Computed values

Crystal  System  Theory  Remark  Result
hydrogen-passivated Si(100)-2×1 surface with one hydrogen atom on each dimer atom  etch step (*Si)2(*SiH)SiH + HCl(g) → (*Si)2SiHCl + *SiH2 (HCl breaking the Si-Si dimer bond; biaxially strained by -2%), 1.14 nm² supercell  HSE06-D3(BJ)//r2SCAN+rVV10  r2SCAN+rVV10 missed its lab check on barriers  forward barrier from the adsorbed state 1.47 eV; ETS (relative to separated reactants) 1.29 eV; ΔE‡_rev 2.17 eV; overall activation barrier ΔE‡ (largest uphill difference between any state and a subsequent one) 1.47 eV
amorphous SiO2 surface bearing 4.1 OH per square nanometre  etch step (*O)SiF3 + HF(g) + HF(g) → *OH + HF(g) + SiF4(g) (HF breaking the last Si-O back bond, with a second HF as the proton's relay; once the site has reacted with 2 HF), initial bond lengths at one Si site: Si–F 1.56, 1.57, 1.57 Å, Si–O 1.60 Å, cell area 1.45 nm²  rev-vdW-DF2//r2SCAN+rVV10  r2SCAN+rVV10 missed its lab check on barriers; a higher saddle may lie on the way; one patch of a glass that a learned potential made; one site of one small amorphous model; the surface is metastable, as it has a lower form  activation energy Ea, referenced to the adsorbed state 0.88 eV; ETS relative to the separated reactants -0.02 eV; energy barrier of the back reaction from the adsorbed products 0.77 eV
amorphous Si3N4 with 4.3 NH2 and 4.3 NH per nm², carrying the product of N-H* + Ru(C6H6)(chd) → N-Ru(C6H6)(chd·H)*  reaction Ru(C6H6)(chd·H)* + H2 → RuH(C6H6)* + chd·H2, 1.16 nm² surface unit cell  optB88-vdW//r2SCAN+rVV10  not checked against measurements; a lower path may exist; a spin crossing wasn't calculated; its edge-sharing tetrahedra may be unusually reactive; one patch of a glass that a learned potential made; the precursor's own reaction is doubtful; the slab has a lower form  activation energy Ea referenced to the adsorbed state 0.47 eV; apparent activation energy relative to the separated reactants 0.30 eV
otherwise H-covered Si(001)-2×1, with its top two layers of Ge  reaction B2H6(g) → BH3* + BH3(g) (dissociative adsorption) at the two atoms of one dimer (bare Ge and bare Ge), surface cell area 2.36 nm²  RPBE//r2SCAN+rVV10  r2SCAN+rVV10 missed its lab check on barriers; a lower path may exist; the products lie above the transition state; the saddle covers only part of the step  Ea (relative to the adsorbed state) 0.52 eV; TS energy vs. separated reactants 0.73 eV; overall energy barrier including desorption (largest rise from any state to a later one) 1.06 eV
Ge(111) surface with each topmost Ge atom bonded to one H atom  etch step (*Ge)3GeH + H2O(g) → (*Ge)3Ge(OH) + H2(g) (H2O replacing H), 1.25 nm² supercell  r2SCAN+rVV10  this method missed its lab check on barriers  forward barrier from the adsorbed state 1.72 eV; ETS (relative to separated reactants) 1.59 eV; energy barrier for the back reaction from the adsorbed product complex 1.66 eV; overall energy barrier (largest increase from any state to a subsequent one, including desorption) 1.72 eV